DFT results

crystal; space group; theory; remark; enthalpy of mixing ΔH_mix from the Cc end members Ir2PdCuB2 and Ir2PdZnB2 [meV/atom]
CuZnPd2Ir4B4; P1; DFT (LDA); doubtful: it includes the strain energy of another functional's geometry; -2.779